Task: estimate the rev-vdW-DF2 result for Ir(cyclo[CCHCHCHCH]) adsorbed on Si-terminated IrSi(011) (axes b < a < c).
Answer: d_min(Ir–Si), adsorbate Ir to surface Si 2.35 Å, nearest-neighbor distance from adsorbate Ir to surface Ir 2.79 Å, d_min(C–Si), adsorbate C to surface Si 1.96 Å, longest Ir–C bond in the adsorbed species 2.37 Å and maximum C-C bond length within the adsorbate 1.45 Å